orthorhombic palladium monogermanide by DFT (PBEsol) → density 9.39 g/cc, DOS(E$_F$) 0.26 per eV per atom
GaAlO$_3$ in R3c, #161 by r2SCAN meta-GGA → density 5.32 g/cc, signed distance to the hull of all other phases (positive above) 14 meV per atom, cohesive energy 5.67 eV per atom
Ti$_4$NbC$_4$N in Imm2, #44 by r2SCAN meta-GGA → density 5.62 g/cc, signed distance to the hull of all other phases (positive above) 3 meV per atom, cohesive energy 7.18 eV per atom, DOS(E$_F$) 0.25 per eV per atom
LiYAl2 in Fm-3m by r2SCAN meta-GGA → density 3.08 g/cc, signed distance to the hull of all other phases (positive above) 204 meV per atom, cohesive energy 3.45 eV per atom, DOS(E$_F$) 0.28 per eV per atom
Rb$_2$CaSiO$_4$ in I-4, #82 by DFT-LDA → density 3.76 g/cc
Ca$_3$LaBi$_2$ in I4mm, #107 by r2SCAN+rVV10 → density 5.69 g/cc, cohesive energy 3.56 eV per atom, DOS(E$_F$) 0.441 per eV per atom
Na$_2$CdPb in F-43m, #216 by DFT (PBE) → density 5.74 g/cc, signed distance to the hull of all other phases (positive above) -9 meV per atom, cohesive energy 1.62 eV per atom, DOS(E$_F$) 0.21 per eV per atom
KBS2 in R-3c by r2SCAN+rVV10 → density 1.97 g/cc, signed distance to the hull of all other phases (positive above) -43 meV per atom, cohesive energy 4.36 eV per atom
KGeH$_3$ (germylpotassium) in Cm, #8 by r2SCAN+rVV10 → density 2.18 g/cc, signed distance to the hull of all other phases (positive above) 24 meV per atom, cohesive energy 2.57 eV per atom
WO$_2$I$_2$ (tungsten diiodide dioxide) in C2/c, #15 by r2SCAN meta-GGA → density 6.14 g/cc, signed distance to the hull of all other phases (positive above) -31 meV per atom, cohesive energy 4.58 eV per atom [observed: WO2I2 (phase not stated): density 6.39 g/cm³]
CsZnP in P4/nmm, #129 by r2SCAN+rVV10 → density 4.92 g/cc, signed distance to the hull of all other phases (positive above) 27 meV per atom, cohesive energy 2.52 eV per atom
CsTaI$_6$ in R-3, #148 by r2SCAN meta-GGA → density 5.08 g/cc, signed distance to the hull of all other phases (positive above) 13 meV per atom, cohesive energy 2.90 eV per atom
Zr$_3$Al$_2$ in P4$_2$/mnm, #136 by r2SCAN meta-GGA → density 5.31 g/cc, signed distance to the hull of all other phases (positive above) 37 meV per atom, cohesive energy 5.29 eV per atom, DOS(E$_F$) 0.96 per eV per atom [observed: density 5.34 g/cm³ (X-ray density)]
Sr$_2$WO$_5$ in Pna2$_1$, #33 by r2SCAN meta-GGA → density 6.63 g/cc, signed distance to the hull of all other phases (positive above) 4 meV per atom, cohesive energy 6.18 eV per atom
NaVO3 in Cm by r2SCAN meta-GGA → density 3.49 g/cc, signed distance to the hull of all other phases (positive above) 68 meV per atom, cohesive energy 5.29 eV per atom [observed: NaVO3 (β, metamunirite, Pnma): density 2.877 g/cm³ (synthetic, specific gravity)]
RhPtBe$_2$ in P4/mmm, #123 by r2SCAN meta-GGA → density 12.07 g/cc, signed distance to the hull of all other phases (positive above) 34 meV per atom, cohesive energy 5.45 eV per atom, DOS(E$_F$) 0.21 per eV per atom